Computed values

TiCrN2 (space group P4/mmm) by MACE-MPA-0 (machine-learned potential) (remark: doubtful: the cell and its end members may not have kept one structure) => energy of mixing from TiN and CrN in the Fm-3m structure 5.821 meV/atom